DFT results

Task: estimate the r2SCAN on r2SCAN+rVV10 geometries result for a free-standing (101) film of 5 cation layers cut from tetragonal (P42/nmc) HfO2 (indexed on a 3.6 × 3.6 × 5.2 Å cell, with 1 H2O taken up on each face per 45 Å² cell) (remark: the same calculation in r2SCAN+rVV10 missed its lab check).
Answer: surface energy per unit area (mean of both faces, relative to the crystal and free H2O at 0 K) 0.7 J/m² and adsorption energy per H2O relative to the bare film (negative if favorable) -1.775 eV